r²SCAN run on monoclinic sodium cerium oxide Na2CeO3 (C2/m) finished: density = 4.55 g/cm³, energy above competing phases = -75 meV/atom, cohesive energy = 5.11 eV/atom
r²SCAN+rVV10 run on OsGa2 (Fddd) finished: volume = 14.0 Å³ per atom